When Co5Al4Sn (space group P4/mmm, no. 123) is calculated with HSE (remark: doubtful: the cells may be in different spin or electronic states, so their differences needn't come from the stated change), the formation energy per atom is -0.24 eV atom⁻¹. We ran PET-OMat-S (machine-learned potential) on Pt6InSb (space group P4/mmm, no. 123) and found that its volume per atom is 16.8 Å3/atom. We ran HSEsol on TaZn7 (space group Fm-3m) (+3% uniaxial strain along [111], other dimensions held) and found that its density of electronic states g(E) within roughly 0.2 eV on either side of the Fermi level is 0.186 states/eV per atom. When Cs2SrTe2O8 (space group R-3m, no. 166) is calculated with HSE, the formation energy per atom is -1.56 eV atom⁻¹.